Formula, Space group, Theory, Result
NH4MnF3, #115, r²SCAN+rVV10, energy of formation -1.63 eV per atom
Zr2ScLiO6, #31, DFT (r2SCAN), energy of formation -3.51 eV per atom
Tl2BrCl, R-3m, r²SCAN+rVV10, density 6.40 g/cm³; energy above competing phases 36 meV/atom; cohesive energy 2.92 eV/atom
PtNiS2, #84, DFT (r2SCAN), energy of formation -0.47 eV per atom